Calculated properties

- wurtzite gallium(III) phosphide (P6₃mc): SCAN B0 92 GPa [measured: GaP (cubic, F-43m): bulk modulus 89 GPa]